compound  space group  system  theory  result
tetragonal Co2NiSi3  #123  lattice fixed to that of RuCo2Si3  DFT (PBEsol)  electronic DOS in a window of about ±0.2 eV centered on the Fermi energy 0.705 states/eV per atom
cubic AlPdRuMn  #216  lattice fixed to that of MnRuNiAl  DFT (PBEsol)  electronic DOS in a window of about ±0.2 eV centered on the Fermi energy 0.534 states/eV per atom; average Fermi velocity 1.817 10⁵ m/s; spin polarization around the Fermi energy 78.28 %; maximum site-projected spin moment 3.257 Bohr magnetons